Q: What does r2SCAN+rVV10 give for a surface O atom (bonded to 2 Ti, and to C of the adsorbate; 0.2 Å above the adsorbate-free surface's top heavy atom) beside intact adsorbed hexafluoroacetylacetone (enol) on clean anatase TiO2(101) surface (areal coverage of 0.86 per square nanometer) (remark: at best metastable, as a reacted form is lower)?
A: The minimum O–Ti bond length is 2.01 Å, the length of the longest oxygen–titanium bond is 2.12 Å and the length of the O-C bond to the adsorbed species is 1.42 Å.